DFT results

We ran r2SCAN meta-GGA on CScY₂Zn [P4/mmm, No. 123] and found that its product of resistivity and electron mean free path along the least favourable axis is 52.8 ×10⁻¹⁶ Ω m².

When GeRhSr₄ [C2/c, No. 15] is calculated with r2SCAN meta-GGA, the product of resistivity and electron mean free path along the least favourable axis is 190 ×10⁻¹⁶ Ω m².

When La2Ir [Cmc21] is calculated with r2SCAN meta-GGA, the product of resistivity and electron mean free path along the least favourable axis is 54.0 ×10⁻¹⁶ Ω m².

We ran r2SCAN meta-GGA on BaSr₃Zn₂ [P4mm, No. 99] and found that its product of resistivity and electron mean free path along the least favourable axis is 65.7 ×10⁻¹⁶ Ω m² and its current spin polarisation P is 0.0 %.

We ran r2SCAN meta-GGA on CTiZr [Pmmn, No. 59] and found that its product of resistivity and electron mean free path along the least favourable axis is 58.5 ×10⁻¹⁶ Ω m².

We ran r2SCAN meta-GGA on BiO₂U₂ [I4/mmm, No. 139] and found that its product of resistivity and electron mean free path along the least favourable axis is 69.1 ×10⁻¹⁶ Ω m² and its current spin polarisation P is 100 %.

We ran r²SCAN+rVV10 on BaO₂Y₂ [I4/mmm, No. 139] and found that its product of resistivity and electron mean free path along the least favourable axis is 681 ×10⁻¹⁶ Ω m².

When Ce2VCdAs2O2 [P-4m2] is calculated with r2SCAN meta-GGA, the product of resistivity and electron mean free path along the least favourable axis is 171 ×10⁻¹⁶ Ω m² and the current spin polarisation P is 100 %.

When BaMgSr₂ [P4mm, No. 99] is calculated with r2SCAN meta-GGA, the product of resistivity and electron mean free path along the least favourable axis is 91.6 ×10⁻¹⁶ Ω m² and the current spin polarisation P is 8 %.

We ran r2SCAN meta-GGA on LaMg₂Y₂ [Cmcm, No. 63] and found that its product of resistivity and electron mean free path along the least favourable axis is 94.1 ×10⁻¹⁶ Ω m².

We ran r²SCAN+rVV10 on Ba₈I₄PtS₃ [R-3m, No. 166] and found that its product of resistivity and electron mean free path along the least favourable axis is 188 ×10⁻¹⁶ Ω m².

We ran r²SCAN+rVV10 on Ba₈N₂S [C2/m, No. 12] and found that its product of resistivity and electron mean free path along the least favourable axis is 950 ×10⁻¹⁶ Ω m².

We ran r2SCAN meta-GGA on Mn₃Ni₂Y [Amm2, No. 38] and found that its product of resistivity and electron mean free path along the least favourable axis is 29.6 ×10⁻¹⁶ Ω m².

When Ba₂Cu₂Si [R-3m, No. 166] is calculated with r²SCAN+rVV10, the product of resistivity and electron mean free path along the least favourable axis is 80.8 ×10⁻¹⁶ Ω m².

We ran r2SCAN meta-GGA on CeLaPd₆ [P4/mmm, No. 123] and found that its product of resistivity and electron mean free path along the least favourable axis is 28.3 ×10⁻¹⁶ Ω m².

When AgSrY [I4mm, No. 107] is calculated with r2SCAN meta-GGA, the product of resistivity and electron mean free path along the least favourable axis is 41.3 ×10⁻¹⁶ Ω m².

When InSi₂Y₅ [I4/mcm, No. 140] is calculated with r2SCAN meta-GGA, the product of resistivity and electron mean free path along the least favourable axis is 87.0 ×10⁻¹⁶ Ω m².

When AsCa₄Sn [P4/mmm, No. 123] is calculated with r2SCAN meta-GGA, the product of resistivity and electron mean free path along the least favourable axis is 86.8 ×10⁻¹⁶ Ω m².

When Ba₄In₃Pd₂ [C2/m, No. 12] is calculated with r2SCAN meta-GGA, the product of resistivity and electron mean free path along the least favourable axis is 54.0 ×10⁻¹⁶ Ω m².

We ran r2SCAN meta-GGA on AlCa₃ [Pnma, No. 62] and found that its product of resistivity and electron mean free path along the least favourable axis is 210 ×10⁻¹⁶ Ω m².

We ran r2SCAN meta-GGA on Ba₂Ca₃Mg₂ [Cmmm, No. 65] and found that its product of resistivity and electron mean free path along the least favourable axis is 130 ×10⁻¹⁶ Ω m².

We ran r2SCAN meta-GGA on Sr2CaMg [Imm2] and found that its product of resistivity and electron mean free path along the least favourable axis is 34.8 ×10⁻¹⁶ Ω m² and its current spin polarisation P is 4 %.

We ran r2SCAN meta-GGA on AgBaCa₂ [P4/mmm, No. 123] and found that its product of resistivity and electron mean free path along the least favourable axis is 205 ×10⁻¹⁶ Ω m².

We ran r2SCAN meta-GGA on BaSr₅ [C2/m, No. 12] and found that its product of resistivity and electron mean free path along the least favourable axis is 631 ×10⁻¹⁶ Ω m² and its current spin polarisation P is 78 %.